Computed values

At the LDA (VWN) level, tetragonal intermetallic IrPt (P4/mmm, tetragonal) (remark: doubtful: it includes the strain energy of another functional's geometry) shows an energy of mixing from Pt and Ir in the Fm-3m structure of 111.8 meV/atom.